DFT results

Compound  Case  Theory  Remark  Result
Nb(OEt)5 adsorbed on α-cristobalite SiO2(101) with 4.9 single silanols per nm²  coverage 0.61 per nm², intact  r2SCAN+rVV10  -  minimum Nb-O distance between adsorbate Nb and surface O 2.38 Å; min. d(H···O), H-bond with surface O-H as the donor 1.55 Å; largest adsorption-induced change in Nb-O bond length 0.095 Å; largest adsorption-induced change in C-O bond length 0.027 Å
NbCl5 adsorbed on Ir(111)-(2×2)-O with 0.25 ML O in fcc hollows  adsorbed as the whole molecule, 0.98 per square nanometre  rev-vdW-DF2  partly dissociated, with a bond stretched by over 18%; at best metastable, as a reacted form is lower in r2SCAN+rVV10; a bond of the surface opens  minimum Nb-O distance between adsorbate Nb and surface O 1.82 Å